Within r²SCAN+rVV10 shifted to the HSE06 gap, CsGaCl3 (space group P-1) is found to have an onset of direct absorption at 1 per μm of 5.06 eV, a calculated onset above band gap of 0.03 eV, an onset of direct absorption at 10 per μm of 5.15 eV, a direct absorption at 589 nm of 0.00 per μm and an efficiency of an ideal solar cell 0.5 μm thick by direct absorption of 0.0 %.
Within r²SCAN+rVV10 shifted to the HSE06 gap, RaSr2Se3 (space group P-3m1) is found to have an onset of direct absorption at 1 per μm of 3.38 eV, a calculated onset above band gap of 0.44 eV, an onset of direct absorption at 10 per μm of 3.58 eV, a direct absorption at 589 nm of 0.00 per μm and an efficiency of an ideal solar cell 0.5 μm thick by direct absorption of 1.5 %.